{"formula": "molybdenum", "sg": "Im-3m, no. 229", "case": "interstitial hydrogen atom paired with a substitutional sulfur atom on the molybdenum site, supercell of 108 sites, pair distance 3.76 Å, 1 shared host neighbour, H with 4 neighbouring Mo", "xc": "DFT (r2SCAN)", "off-center displacement of S [Å]": 0.25}